Relaxed structures from a DFT study of the reaction CF* → C* + F* on Ru(0001) precovered with 3.9 C per nm²

They can include metastable forms and reference structures, such as a clean host or a free molecule. Learned potentials proposed many of the starting structures, and made any amorphous part.

A slab (C4Ru64), relaxed in rev-vdW-DF2 with the first 32 atoms held:
68
Lattice="10.8425 0 0 -5.4212 9.3898 0 0 0 22.5" pbc="T T F"
Ru 0 1.565 6
Ru 2.711 1.565 6
Ru 5.421 1.565 6
Ru 8.132 1.565 6
Ru -1.355 3.912 6
Ru 1.355 3.912 6
Ru 4.066 3.912 6
Ru 6.777 3.912 6
Ru -2.711 6.26 6
Ru 0 6.26 6
Ru 2.711 6.26 6
Ru 5.421 6.26 6
Ru -4.066 8.607 6
Ru -1.355 8.607 6
Ru 1.355 8.607 6
Ru 4.066 8.607 6
Ru 1.355 0.783 8.138
Ru 4.066 0.783 8.138
Ru 6.777 0.783 8.138
Ru 9.487 0.783 8.138
Ru 0 3.13 8.138
Ru 2.711 3.13 8.138
Ru 5.421 3.13 8.138
Ru 8.132 3.13 8.138
Ru -1.355 5.477 8.138
Ru 1.355 5.477 8.138
Ru 4.066 5.477 8.138
Ru 6.777 5.477 8.138
Ru -2.711 7.825 8.138
Ru 0 7.825 8.138
Ru 2.711 7.825 8.138
Ru 5.421 7.825 8.138
Ru -2.708 6.253 10.25
Ru 4.072 8.607 10.243
Ru 0.011 1.561 10.271
Ru 2.72 1.568 10.281
Ru 5.427 1.572 10.269
Ru 8.142 1.563 10.272
Ru -1.349 3.91 10.276
Ru 1.348 3.916 10.263
Ru 4.081 3.904 10.271
Ru 6.763 3.912 10.296
Ru 0 6.257 10.284
Ru 2.719 6.251 10.277
Ru 5.43 6.265 10.268
Ru -4.07 8.609 10.274
Ru -1.356 8.596 10.28
Ru 1.366 8.607 10.286
Ru -0.003 3.121 12.342
Ru 8.172 3.109 12.329
Ru 1.321 5.497 12.336
Ru 0.039 7.797 12.327
Ru 3.997 0.714 12.388
Ru 6.842 0.741 12.387
Ru 1.397 0.793 12.352
Ru 9.497 0.88 12.401
Ru 2.6 3.099 12.391
Ru -1.266 5.416 12.392
Ru 4.071 5.525 12.393
Ru 6.752 5.465 12.404
Ru 2.638 7.773 12.397
Ru 5.455 7.81 12.397
Ru -2.721 7.891 12.395
Ru 5.449 3.135 12.491
C 5.442 1.415 13.447
C 3.954 3.97 13.447
C -2.67 6.253 13.415
C 4.05 8.624 13.409
